First-principles data

## (1-102) surface of α-Al₂O₃ with 1.6 HF per nm² adsorbed on the clean surface, 1.22 nm² supercell
r2SCAN+rVV10 results
remark: from a provisional projection
mean ICOHP of the intact back bonds to O before the modification (surface Al bonded to 1 F of the added atoms): -5.00 eV
mean ICOHP of the intact back bonds to O after the modification (surface Al bonded to 1 F of the added atoms): -4.06 eV